Simulation summary

Within transition-state theory on r2SCAN+rVV10, the reaction Si-C + H2S → Si-SH + H-C of one molecule with one Si-C bond in hydrogenated amorphous silicon carbide (a-SiC:H, 42 at.% H, Si40C44H60 cell) (single typical site, bond length 1.88 Å, first shell of target Si: 4 C, of leaving C: 2 H and 2 Si, angles to the bond at C: 107°, 108°, 111°) (remark: not checked against measurements; the glass is a bond-switching model; no tunnelling or back reaction) is found to have a log10 prefactor (s⁻¹, incl. ZPE term, 25 °C) of 11.3, a log₁₀ k (k in s⁻¹, from the reactant complex, 400 °C) of -10.5, a decadic logarithm of the rate in s⁻¹, normalised per bond, with the dissolved molecules in equilibrium with 1 bar of gas at 400 °C of -16.4, a log10 prefactor (s⁻¹, incl. ZPE term, 400 °C) of 11.6, a log₁₀ k (k in s⁻¹, from the reactant complex, 900 °C) of -1.0 and a decadic logarithm of the rate in s⁻¹, normalised per bond, with the dissolved molecules in equilibrium with 1 bar of gas at 900 °C of -7.1.
Within transition-state theory on r2SCAN+rVV10, the reaction In-O + NH3 → In-NH2 + H-O of one molecule with one In-O bond in amorphous InGaZnO4 (at one 2.14 Å bond picked as typical, with the attacked In bonded to 6 O, and the leaving O to 1 Ga and 2 In at angles of 120° and 131° to the bond) (remark: not checked against measurements; a learned potential made the glass; other bonds change too; rough, as the saddle's unstable mode wasn't resolved; no tunnelling or back reaction) is found to have a log10 prefactor (s⁻¹, incl. ZPE term, 25 °C) of 14.6, a log10 prefactor (s⁻¹, incl. ZPE term, 400 °C) of 13.5 and a log10 prefactor (s⁻¹, incl. ZPE term, 900 °C) of 13.2.
Within transition-state theory on r2SCAN+rVV10, the reaction Al-O + CH3OH → Al-OCH3 + H-O of one molecule with one Al-O bond in amorphous LaAlO3 (at one 1.78 Å bond picked for a low transition state and for a low product, with the attacked Al bonded to 4 O, and the leaving O to 3 Al and 1 La at angles of 91°, 92° and 175° to the bond) (remark: not checked against measurements; a learned potential made the glass; other bonds change too; the attacked bond doesn't fully break; no tunnelling or back reaction) is found to have a log10 prefactor (s⁻¹, incl. ZPE term, 25 °C) of 14.3, a log10 prefactor (s⁻¹, incl. ZPE term, 400 °C) of 13.6 and a log10 prefactor (s⁻¹, incl. ZPE term, 900 °C) of 13.5.
Within transition-state theory on r2SCAN+rVV10, the reaction Si-C + HBr → Si-Br + H-C of one molecule with one Si-C bond in hydrogen-free a-SiOC containing 9 at.% carbon (Si42C10O64 cell) (one representative site: d(Si–C) = 1.89 Å, attacked Si neighbors 2 O + 2 C, leaving C neighbors 4 Si, ∠Si–C–Si = 82°, 112°, 120° from this bond) (remark: not checked against measurements; the glass is a bond-switching model; no tunnelling or back reaction) is found to have a log10 prefactor (s⁻¹, incl. ZPE term, 900 °C) of 11.9.
Within transition-state theory on r2SCAN+rVV10, the reaction Zn-O + H2 → Zn-H + H-O of one molecule with one Zn-O bond in ZnSnO3 glass (single typical site, bond length 2.06 Å, first shell of target Zn: 5 O, of leaving O: 2 Sn and 2 Zn, angles to the bond at O: 104°, 109°, 110°) (remark: not checked against measurements; a learned potential made the glass; reducing the cations instead may be far more favourable; the attacked bond doesn't fully break; a higher saddle may lie on the way; no tunnelling or back reaction) is found to have a log10 prefactor (s⁻¹, incl. ZPE term, 25 °C) of 14.0, a log10 prefactor (s⁻¹, incl. ZPE term, 400 °C) of 13.2 and a log10 prefactor (s⁻¹, incl. ZPE term, 900 °C) of 12.8.
Within transition-state theory on r2SCAN+rVV10, the reaction Si-O + H2S → Si-SH + H-O of one molecule with one Si-O bond in Si32P4O74 supercell representing PSG with Si/P = 8 (one bond selected for low E_product, r = 1.63 Å, θ(Si–O–Si) = 137°, nearest neighbors of attacked Si: 4 O, of leaving O: 2 Si) (remark: not checked against measurements; the glass is a bond-switching model; no tunnelling or back reaction) is found to have a log10 prefactor (s⁻¹, incl. ZPE term, 900 °C) of 10.2.
The reaction B-N + CH3OH → B-OCH3 + H-N of one molecule with one B-N bond in amorphous SiBCN with 8% H (modelled as Si28B24N54C8H10) (at one 1.46 Å bond picked for a low transition state, with the attacked B bonded to 2 N and 1 C, and the leaving N to 1 B and 2 Si at angles of 109° and 114° to the bond) was studied in transition-state theory on r2SCAN+rVV10 (remark: not checked against measurements; the glass is a bond-switching model; the attacked bond doesn't fully break; no tunnelling or back reaction), where its log10 prefactor (s⁻¹, incl. ZPE term, 25 °C) equals 14.5, its log10 prefactor (s⁻¹, incl. ZPE term, 400 °C) equals 13.5 and its log10 prefactor (s⁻¹, incl. ZPE term, 900 °C) equals 13.2.
Within transition-state theory on r2SCAN+rVV10, the reaction Si-O + H2S → Si-SH + H-O of one molecule with one Si-O bond in porous OSG low-k dielectric (SiCOH) with Si:CH3 = 3:2 (represented by Si27C18O45H54) (at a typical Si–O–Si linkage of 149°, breaking bond 1.61 Å, target Si bonded to 4 O, leaving O to 2 Si) (remark: not checked against measurements; the glass is a bond-switching model; rough, as the saddle's unstable mode wasn't resolved; no tunnelling or back reaction) is found to have a log10 prefactor (s⁻¹, incl. ZPE term, 25 °C) of 11.3, a log₁₀ k (k in s⁻¹, from the reactant complex, 400 °C) of -6.1, a decadic logarithm of the rate in s⁻¹, normalised per bond, with the dissolved molecules in equilibrium with 1 bar of gas at 400 °C of -9.5, a log10 prefactor (s⁻¹, incl. ZPE term, 400 °C) of 10.8, a log₁₀ k (k in s⁻¹, from the reactant complex, 900 °C) of 1.0 and a decadic logarithm of the rate in s⁻¹, normalised per bond, with the dissolved molecules in equilibrium with 1 bar of gas at 900 °C of -3.3.
Within transition-state theory on r2SCAN+rVV10, the reaction Si-O + HBr → Si-Br + H-O of one molecule with one Si-O bond in Si4O5N2 glass (scission of a representative 1.61 Å bond, with 3 O and 1 N around the attacked silicon and 2 Si subtending 149° at the leaving oxygen) (remark: not checked against measurements; a learned potential made the glass; the attacked bond doesn't fully break; no tunnelling or back reaction) is found to have a log10 prefactor (s⁻¹, incl. ZPE term, 900 °C) of 12.5.
Within transition-state theory on r2SCAN+rVV10, the reaction Si-O + HCl → Si-Cl + H-O of one molecule with one Si-O bond in amorphous SiOₓ with x = 1.5 (modelled as Si44O66) (at one 1.63 Å bond picked for a low product, with the attacked Si bonded to 4 O, and the leaving O to 2 Si at an angle of 153° to the bond) (remark: not checked against measurements; the glass is a bond-switching model; no tunnelling or back reaction) is found to have a log10 prefactor (s⁻¹, incl. ZPE term, 25 °C) of 12.1, a log₁₀ k (k in s⁻¹, from the reactant complex, 400 °C) of 3.2, a decadic logarithm of the rate in s⁻¹, normalised per bond, with the dissolved molecules in equilibrium with 1 bar of gas at 400 °C of -3.8, a log10 prefactor (s⁻¹, incl. ZPE term, 400 °C) of 12.3, a log₁₀ k (k in s⁻¹, from the reactant complex, 900 °C) of 7.2 and a decadic logarithm of the rate in s⁻¹, normalised per bond, with the dissolved molecules in equilibrium with 1 bar of gas at 900 °C of 0.2.
The reaction Si-O + NH3 → Si-NH2 + H-O of one molecule with one Si-O bond in densified a-SiO2 (at a typical Si–O–Si linkage of 148°, breaking bond 1.61 Å, target Si bonded to 4 O, leaving O to 2 Si) was studied in transition-state theory on r2SCAN+rVV10 (remark: not checked against measurements; the glass is a bond-switching model; a higher saddle may lie on the way; no tunnelling or back reaction), where its log10 prefactor (s⁻¹, incl. ZPE term, 900 °C) equals 11.2.
The reaction Si-N + H2S → Si-SH + H-N of one molecule with one Si-N bond in amorphous SiOCN with 11 at.% H (Si40O40N18C10H14 model) (at one 1.74 Å bond picked for a low transition state, with the attacked Si bonded to 1 O, 1 N and 2 C, and the leaving N to 1 H and 2 Si at angles of 113° and 121° to the bond) was studied in transition-state theory on r2SCAN+rVV10 (remark: not checked against measurements; the glass is a bond-switching model; rough, as the saddle's unstable mode wasn't resolved; the attacked bond doesn't fully break; no tunnelling or back reaction), where its log10 prefactor (s⁻¹, incl. ZPE term, 25 °C) equals 12.2, its log₁₀ k (k in s⁻¹, from the reactant complex, 400 °C) equals 6.3, its decadic logarithm of the rate in s⁻¹, normalised per bond, with the dissolved molecules in equilibrium with 1 bar of gas at 400 °C equals 1.7, its log10 prefactor (s⁻¹, incl. ZPE term, 400 °C) equals 12.0, its log₁₀ k (k in s⁻¹, from the reactant complex, 900 °C) equals 8.6 and its decadic logarithm of the rate in s⁻¹, normalised per bond, with the dissolved molecules in equilibrium with 1 bar of gas at 900 °C equals 3.1.
The reaction Sr-O + NH3 → Sr-NH2 + H-O of one molecule with one Sr-O bond in amorphous SrTiO3 (at one 2.79 Å bond picked as typical, with the attacked Sr bonded to 8 O, and the leaving O to 3 Ti and 2 Sr at angles of 75°, 83°, 88° and 161° to the bond) was studied in transition-state theory on r2SCAN+rVV10 (remark: not checked against measurements; a learned potential made the glass; other bonds change too; the attacked bond doesn't fully break; no tunnelling or back reaction), where its log10 prefactor (s⁻¹, incl. ZPE term, 25 °C) equals 15.8, its log10 prefactor (s⁻¹, incl. ZPE term, 400 °C) equals 14.4 and its log10 prefactor (s⁻¹, incl. ZPE term, 900 °C) equals 14.1.
The reaction Si-O + H2 → Si-H + H-O of one molecule with one Si-O bond in amorphous SiO_x (x = 1.75) in a supercell of composition Si40O70 (for a single 1.65 Å bond selected for its low transition-state energy, attacked Si coordinated by 2 O and 2 Si, leaving O by 2 Si, Si–O–Si angle 146°) was studied in transition-state theory on r2SCAN+rVV10 (remark: not checked against measurements; the glass is a bond-switching model; no tunnelling or back reaction), where its log10 prefactor (s⁻¹, incl. ZPE term, 900 °C) equals 9.6.
Within transition-state theory on r2SCAN+rVV10, the reaction Si-H + NH3 → Si-NH2 + H2 of one molecule with one Si-H bond in silicon-rich amorphous SiN:H network in which H makes up 13% of the atoms (Si52N56H16 cell) (for one reaction site picked to give a low-energy transition state, where H bonded to 1 Si is displaced from Si bonded to 2 H and 2 N, breaking a 1.49 Å bond) (remark: not checked against measurements; the glass is a bond-switching model; other bonds change too; no tunnelling or back reaction) is found to have a log10 prefactor (s⁻¹, incl. ZPE term, 25 °C) of 13.9, a log₁₀ k (k in s⁻¹, from the reactant complex, 400 °C) of 5.1, a decadic logarithm of the rate in s⁻¹, normalised per bond, with the dissolved molecules in equilibrium with 1 bar of gas at 400 °C of -0.9, a log10 prefactor (s⁻¹, incl. ZPE term, 400 °C) of 12.6, a log₁₀ k (k in s⁻¹, from the reactant complex, 900 °C) of 7.9 and a decadic logarithm of the rate in s⁻¹, normalised per bond, with the dissolved molecules in equilibrium with 1 bar of gas at 900 °C of 1.5.
The reaction S-S + HCl → S-Cl + H-S of one molecule with one S-S bond in GeS2 glass (representative 2.06 Å S–S bond, attacked S with 1 S + 1 Ge neighbours, leaving S with 1 S + 1 Ge at 95° to the bond) was studied in transition-state theory on r2SCAN+rVV10 (remark: not checked against measurements; a learned potential made the glass; other bonds change too; the highest of 2 saddles; no tunnelling or back reaction), where its log10 prefactor (s⁻¹, incl. ZPE term, 25 °C) equals 13.4, its log₁₀ k (k in s⁻¹, from the reactant complex, 400 °C) equals 1.9, its decadic logarithm of the rate in s⁻¹, normalised per bond, with the dissolved molecules in equilibrium with 1 bar of gas at 400 °C equals -4.0, its log10 prefactor (s⁻¹, incl. ZPE term, 400 °C) equals 13.0, its log₁₀ k (k in s⁻¹, from the reactant complex, 900 °C) equals 6.5 and its decadic logarithm of the rate in s⁻¹, normalised per bond, with the dissolved molecules in equilibrium with 1 bar of gas at 900 °C equals 0.5.
The reaction Si-CH3 + CH3OH → Si-OCH3 + CH4 of one molecule with one Si-CH3 bond in OSG (SiCOH) with one methyl group per three Si atoms (modeled as Si30C10O55H30) (for one 1.83 Å Si–C bond selected for low product energy, attacked Si coordinated by 3 O and 1 C, leaving C by 3 H and 1 Si, at 110°, 111° and 112° to the breaking bond) was studied in transition-state theory on r2SCAN+rVV10 (remark: not checked against measurements; the glass is a bond-switching model; no tunnelling or back reaction), where its log10 prefactor (s⁻¹, incl. ZPE term, 900 °C) equals 11.2.
The reaction B-O + HCl → B-Cl + H-O of one molecule with one B-O bond in boron-doped amorphous silica (4 B per 15 Si, Si30B8O72 supercell) (one site chosen for a low-lying TS, bond length 1.37 Å, attacked B neighbors: 3 O, leaving O neighbors: 1 B + 1 Si, B–O–Si angle: 130°) was studied in transition-state theory on r2SCAN+rVV10 (remark: not checked against measurements; the glass is a bond-switching model; the attacked bond doesn't fully break; no tunnelling or back reaction), where its log10 prefactor (s⁻¹, incl. ZPE term, 900 °C) equals 11.8.